Computed values

non-crystalline HfO₂ carrying 6.7 fluorine atoms per nm² of surface, Cl atom (bonded to Zr) of intact adsorbed ZrCl4, adsorbate coverage of 0.84 per nm² by r2SCAN ΔSCF on r2SCAN+rVV10 geometries (remark: not checked against measurements; one small patch, and a learned potential made the glass; the surface is metastable, as it has a lower form; a bond of the surface opens) -> Cl 2p3/2 BE shift (reference: Cl attached to Zr in ZrCl₄ vapor) -1.26 eV, initial-state contribution to the Cl 2p3/2 core-level shift relative to Cl bonded to Zr in gas-phase ZrCl₄ -0.28 eV, core-hole screening part of the Cl 2p3/2 CLS relative to Cl bonded to Zr in an isolated ZrCl₄ molecule -0.98 eV